Simulation summary

Pt₂Co₂GeSi₃ (Pm); DFT-PBEsol (remark: doubtful: it includes the strain energy of another functional's geometry); enthalpy of formation: -0.62 eV per atom
rubidium hydroxide (P2₁/m), +0.75% biaxial strain parallel to (010); DFT (LDA); average electron effective mass: 0.39 m₀
PbGeSe2Te, sheet; DFT (LDA) (remark: doubtful: it includes the strain energy of another functional's geometry); enthalpy of formation: -0.02 eV per atom
GeHf₂O₆ (C222), -1% biaxial strain parallel to (100); hybrid DFT (HSE06); computed bandgap: 5.88 eV
In₂NP (P6̄m2); DFT-PBEsol (remark: doubtful); DOS near EF (about ±0.2 eV): 0.178 states/eV per atom
SnSi₂C₃ (Cm), +0.75% biaxial strain parallel to (001); DFT-PBE; average electron effective mass: 0.32 m₀
Pb₂FeNbO₆ (P4/mmm), -2.4% biaxial strain parallel to (001); DFT-PBE (remark: not the ground state); relative change in the (001) interplanar spacing: 2.839 %
CdFeO₂ (P4/mmm); SevenNet-l3i5 (machine-learned potential); lowest q = 0 optical phonon frequency ν_opt (minus sign if imaginary): -197.3 cm^-1
NaAlSi (P4/nmm), +1.5% uniaxial deformation along [001], cell otherwise fixed; DFT-PBEsol; mean nearest-neighbor separation: 2.750 Å; distance from sodium to the closest atom in its first coordination shell: 3.119 Å; longest center-to-vertex distance in the Na coordination polyhedron: 3.543 Å
In₃GaSe₄ (I422), P = 0.5 GPa; DFT-PBE; average volume per atom: 27.0 Å³ per atom
In₃GaP₄ (P4̄3m); PET-OMat-S (machine-learned potential) (remark: without LO-TO splitting); highest Γ-point phonon frequency: 316 cm^-1
PbSeO3, sheet, +3% biaxial strain in its plane; DFT-PBE; ionization potential: 5.58 eV
In₃Ga₄P₇ (R3m), -4.5% biaxial (0001) strain at constant perpendicular cell length; DFT-PBEsol; mean nearest-neighbor separation: 2.342 Å; distance from phosphorus to the closest atom in its first coordination shell: 2.296 Å; longest center-to-vertex distance in the P coordination polyhedron: 2.483 Å
B2 calcium telluride; DFT-PBE; energy relative to the rock-salt phase: 390.0 meV atom⁻¹
Lu₂ScAlO₆ (I4/m); PBE+rVV10L; computed bandgap: 3.62 eV
wurtzite mercury telluride, +1.2% biaxial strain parallel to (112̄0); BLYP; lowest q = 0 optical phonon frequency ν_opt (minus sign if imaginary): 19.36 cm^-1
CuAu-ordered GaAlN₂, +3% uniaxial deformation along [001]; GW (G₀W₀@PBE); computed bandgap: 3.94 eV
Ga₄Al₂P₅As (Pmm2), -1.5% uniaxial deformation along [010]; GFN1-xTB (tight binding); strain energy: 1.553 meV atom⁻¹; uniaxial stress σ (positive in tension): -1.520 GPa
TiWO₅ (Pmn2₁); PET-OMat-S (machine-learned potential); average volume per atom: 13.6 Å³ per atom
SnWO₅ (Pmc2₁); DFT-PBE; average electron effective mass: 0.76 m₀
LaNiAl2 (Cmmm), +1.5% biaxial strain in the (001) plane, other dimensions held; vdW-DF-cx; DOS near EF (about ±0.2 eV): 0.795 states/eV per atom
BaSrCr₂O₆ (Fm3̄m), +3% biaxial (001) strain at constant perpendicular cell length; DFT-PBEsol; mean nearest-neighbor separation: 2.111 Å; distance from barium to the closest atom in its first coordination shell: 2.757 Å; longest center-to-vertex distance in the Ba coordination polyhedron: 2.797 Å
Tl₂Pb₂CuO₆ (I4/mmm); DFT (r2SCAN); DOS near EF (about ±0.4 eV): 0.084 states/eV per atom
PbZnSeTe (R3m); SevenNet-l3i5 (machine-learned potential) (remark: without LO-TO splitting); highest Γ-point phonon frequency: 178 cm^-1